Calculated properties

Q: What does transition-state theory on ωB97M-V//r2SCAN+rVV10 give for butanethiol adsorbed on amorphous SiO2 slab bearing 4.1 surface Si-CH3 groups per nm² (1.45 nm² periodic slab, gas held at 10 Pa) (remark: not checked against measurements; one patch of a glass that a learned potential made; the slab may have a lower form)?
A: The lg θ_eq for molecular adsorption at 250 °C, with no reactions considered is -7.2.